According to r²SCAN, ordered Hf0.5Ti2.5C2 (space group No. 12) has an electronic density of states at the Fermi level N(EF) of 0.57 per eV per atom. According to r²SCAN, AlY2Zn3 (space group No. 69) has an Y 4d electron count per atom (filled states) of 2.5, an Y 4d-band center vs. EF (occupied states) of -1.90 eV, a Zn 3d electron count per atom (filled states) of 9.9, a Zn 3d-band center vs. EF (occupied states) of -7.27 eV, an Al 3p electron count per atom (filled states) of 3.0 and an Al 3p-band center vs. EF (occupied states) of -2.07 eV.